[HSE06 ΔSCF on r2SCAN+rVV10 geometries] amorphous Al2O3 with 7.2 F atoms/nm², surface Al atom (bonded to 4 O and F, and to F of the adsorbate; 1.7 Å below the adsorbate-free surface's top heavy atom) beside intact adsorbed XeF2, θ = 0.90 nm⁻² (remark: its lab check passed, but had no case like this; one small patch, and a learned potential made the glass; the surface is metastable, as it has a lower form; at best metastable, as a reacted form is lower): Al 2p3/2 core-level shift with respect to the substrate line = 0.72 eV